Calculated properties

crystal; case; functional; remark; lower bound for the base-10 logarithm of the ratio of uptake rates on H-passivated Ge versus SiO2 at 150 °C; lower bound for the base-10 logarithm of the ratio of uptake rates on H-passivated Ge versus SiO2 at 250 °C; lower bound for the base-10 logarithm of the ratio of uptake rates on H-passivated Ge versus SiO2 at 350 °C; high end of the range of log10(rate of uptake on Ge with H termination / rate on SiO2) at 150 °C; high end of the range of log10(rate of uptake on Ge with H termination / rate on SiO2) at 250 °C; high end of the range of log10(rate of uptake on Ge with H termination / rate on SiO2) at 350 °C
hydrogen-terminated germanium (100) (2×1, one hydrogen per dimer atom) compared to amorphous SiO2 with 4.1 OH groups per square nanometer; initial uptake of HfCl4 with no inhibitor, partial pressure of the precursor: 10 Pa; transition-state theory on ωB97M-V//r²SCAN+rVV10 (no better than guessing on published processes); "r2SCAN+rVV10 missed its lab check on sticking probabilities; first steps on ideal surfaces, not a film's selectivity; one patch of a glass that a learned potential made; the limits are for a further step that takes 1 s or no time; the slab has a lower form; this approach missed its lab check on selectivity"; -16.4; -13.9; -12.2; -13.6; -11.8; -10.5